Q: What does hybrid DFT (HSE06) give for the (Mn(Ga) + Be(i)) complex in alpha-GaN (charge +2, spin 2, about Cs symmetry, nucleus: Ga with 4 N at 1.93 to 1.97 Å, 3.2 Å from the atom with the most spin, mean of 2 alike) (remark: the isotropic part lacks core polarization)?
A: The ⁶⁹Ga isotropic hyperfine coupling is 17.2 MHz and the ⁶⁹Ga anisotropic hyperfine parameter b (A∥ = a + 2b) is 1.21 MHz.

Q: What does hybrid DFT (HSE06) give for Hf(Ga) in cubic GaP (in its lowest form at each charge) (remark: not checked against measurements)?
A: The CTL (0/-1) referenced to the valence band edge, cell volume changed hydrostatically by -1.5% is 2.105 eV, the CTL (0/-1) referenced to the valence band edge, cell volume changed hydrostatically by +1.5% is 2.118 eV, the CTL (0/-1) from the valence band edge at -1% strain, [110] uniaxial loading, most favourable orientation is 2.066 eV and the CTL (0/-1) from the valence band edge at +1% strain, [110] uniaxial loading, most favourable orientation is 2.093 eV.

Q: What does LAK on r²SCAN geometries give for an In atom (bonded to 6 O; 3.53 Å from the defect) at interstitial H (charge -1; as a hydroxyl; nearest metals Zn at 2.4 Å, In at 2.6 Å, In at 2.7 Å, In at 3.0 Å and In at 3.3 Å) in amorphous In-Ga-Zn oxide (In:Ga:Zn = 4:1:1) (remark: such values missed their lab check, which had only other elements; a learned potential made the glass; metals trap two of the electrons, and in HSE06 such forms are almost never as stable as charge +1; includes a lasting rearrangement of the glass)?
A: The nuclear quadrupole interaction constant C_Q(¹¹⁵In) is 176 MHz.

Q: What does HSE06 (partly with r²SCAN force constants) + T-matrix and Boltzmann transport give for Mo(C) in cubic diamond (C) (charge +2, Mo relaxed off the site, no free-carrier scattering, 1e20 defects/cm³) (remark: the same calculation in r2SCAN missed its lab check on dopants that give free carriers; from a small supercell, whose images affect the defect strongly)?
A: The mean defect scattering rate of 4 THz phonons is 4.1 ns⁻¹, the mean defect scattering rate of 6 THz phonons is 69 ns⁻¹, the mean defect scattering rate of 8 THz phonons is 880 ns⁻¹, the mean defect scattering rate of 12 THz phonons is 110 ns⁻¹, the mean defect scattering rate of 16 THz phonons is 170 ns⁻¹ and the mean defect scattering rate of 24 THz phonons is 180 ns⁻¹.